Computed values

The (100) surface of TaMnSi4 (space group C2/m) (15.6 Å film) was studied in PBE, where its net magnetic moment equals 0.18 μB per atom.